Computed values

Compound, Case, Functional, Remark, Net Mo growth per cycle (100 °C) [atoms/nm²], Net Mo growth per cycle (200 °C) [atoms/nm²], Net Mo growth per cycle (300 °C) [atoms/nm²], Net Mo growth per cycle (400 °C) [atoms/nm²]
thermal Mo ALD (Mo(N(CH₃)₂)4 + O₃) on Mo(110), "doses: 10 Pa for 2 s then 100 Pa for 10 s, with 5 s purges", a mean-field microkinetic model on r²SCAN+rVV10//rev-vdW-DF2 (worse than guessing on published processes), "this model missed its lab check; the model has no sink for the precursor's carbon, so any that stays limits growth; saturation is unsure, as dense layers rebuild the surface; no growth of Mo, with solid MoO2 favoured; that may be false, as this functional puts deposition too far uphill", 0.00, 0.00, 0.00, 0.00